Computed values

crystal; system; method; remark; transition level above valence band of orthorhombic HfO2 (0/-2) [eV]
interstitial O near the interface of orthorhombic HfO2(100) on amorphous SiO2; 1.2 Å into the amorphous SiO2 from interface 1, bonded to 2 O at charge +2, bonded to 1 Hf + 1 Si at charge -2; TASK; "one site in one model; not converged with the cell's size; the same calculation in HSE06 missed its lab check"; 1.98